Computed values

crystal  case  method  remark  molecular adsorption energy (negative if bound) [eV]
amorphous SiO2 with 4.1 OH/nm²  tricarbonyl(trimethylenemethane)ruthenium adsorbed on a full inhibitor layer of (dimethylamino)trimethylsilane (bound by SiMe3(NMe2) + H* → SiC3H9* + C2H7N; 2.8 per nm²), 1.45 nm² cell  ωB97M-V//r2SCAN+rVV10  not checked against measurements; one patch of a glass that a learned potential made; the slab has a lower form  -0.59
bare Cu(111)  Hf(NO3)4 adsorbed, 0.88 nm² cell  r2SCAN+rVV10  the adsorbed molecule has a nearly broken bond  -1.46
clean (110) facet of W  MoF6 adsorbed on a full inhibitor layer of pyridine (bound by pyridine → C5H4N* + ½ H2; 4.7 per nm²), less one molecule per cell,, 1.48 nm² cell  optB88-vdW//r2SCAN+rVV10  not checked against measurements; it binds more strongly between the inhibitors; the adsorbed precursor is ionized, so this holds only at about one per cell  -1.93
clean TiN(100)  tetrakis(dimethylamido)zirconium adsorbed on a full inhibitor layer of acetylacetone (enol) (bound by Hacac → C5H7O2* + ½ H2; 3.4 per nm²), less one molecule per cell,, 1.78 nm² cell  rev-vdW-DF2//r2SCAN+rVV10  not checked against measurements  -0.48
bare Mo(110)  MoO2Cl2 adsorbed on a full inhibitor layer of phenol (bound by phenol → C6H5O* + ½ H2; 2.6 per nm²), less one molecule per cell,, 1.54 nm² cell  optB88-vdW//r2SCAN+rVV10  not checked against measurements  -4.66
clean (0001) facet of Ru  tetrakis(ethylmethylamido)hafnium adsorbed on a full inhibitor layer of ethanol (bound by EtOH → C2H5O* + ½ H2; 5.7 per nm²), less one molecule per cell,, 1.57 nm² cell  r2SCAN+rVV10  not checked against measurements  -0.79
amorphous HfO2 with 6.7 OH per nm²  tetrakis(ethylmethylamido)hafnium adsorbed on a full inhibitor layer of aniline (bound by aniline + OH* → C6H6N* + H2O; 4.2 per nm²), 1.19 nm² cell  ωB97M-V//r2SCAN+rVV10  not checked against measurements; crowded by its periodic images; one patch of a glass that a learned potential made  -0.96
amorphous Si3N4 with 4.3 NH2 and 4.3 NH per nm²  MoO2Cl2 adsorbed on a full inhibitor layer of butyltrihydroxysilane (bound by Si(nBu)(OH)3 + NH2* → SiC4H11O3* + NH3; 3.4 per nm²), 1.16 nm² cell  optB88-vdW//r2SCAN+rVV10  not checked against measurements; one patch of a glass that a learned potential made; the slab has a lower form  -0.59
amorphous Ta2O5 with 4.7 OH/nm²  H2 adsorbed on a full inhibitor layer of (dimethylamino)trimethylsilane (bound by SiMe3(NMe2) + H* → SiC3H9* + C2H7N; 3.9 per nm²), 1.27 nm² cell  HSE06-D3(BJ)//r2SCAN+rVV10  r2SCAN+rVV10 missed its lab check on layers' densities and losses; one patch of a glass that a learned potential made; the slab has a lower form  -0.07
amorphous Al2O3 with 7.2 OH/nm²  methanethiol adsorbed, 1.11 nm² cell  HSE06-D3(BJ)//r2SCAN+rVV10  not checked against measurements; one patch of a glass that a learned potential made; the slab has a lower form  -0.83